Computed values

Gd3Sc3IrPd2 (#189), H_i defect by r2SCAN meta-GGA → binding energy of one added H atom 0.61 eV, volume that one added H atom takes up 1.2 Å³, change of the cell's net moment with one H atom added -0.54 μB
PbCuI3 (#186) by HSE06 hybrid DFT → calculated band gap 2.11 eV
Be-doped AlSb (10^19.5 cm⁻³) grown at 900 °C with an anion share of 1 by HSE (33% exact exchange) defect energies with PBEsol corrections in mass action → log10 of the holes per cm³ 19.44
NbRuAs (Pnma) by r2SCAN meta-GGA → energy of formation -0.56 eV per atom
Ge, doped with 10^20.06 cm⁻³ Ga, grown at 900 °C by HSE (25% exact exchange in Si, 33% in Ge) defect energies in mass action (remark: in holes, at the solubility limit) → log10 of the doping limit per cm³ 20.72
Gd2Cu3Sn6 (I4mm) by r2SCAN meta-GGA → energy of formation -0.34 eV per atom
OV⁰ in 3C-SiC with back C by VASP (PBE, k-mesh) → zero-phonon line 0.9918 eV, Huang-Rhys factor S 1.76, radiative lifetime 86.9 ns
recoiling indium atom in +2%-strained GaAs by DFT (PBEsol) → energy of the Frenkel pair 4.52 eV
Ni6BC (#31) by r2SCAN meta-GGA → energy of formation -0.07 eV per atom
CdTe, doped with 10^17 cm⁻³ Sb and 10^17.5 cm⁻³ S, grown at 900 °C with anion share 0.5 by VASP (PBEsol) (remark: in holes, at the solubility limit) → log10 of the doping limit per cm³ 18.45
CdI2-type ZrTe2 by r²SCAN+D4 → exfoliation energy 15.9 meV/Å²
PtTe5 (#12) by r²SCAN+D4 → energy of formation -0.15 eV per atom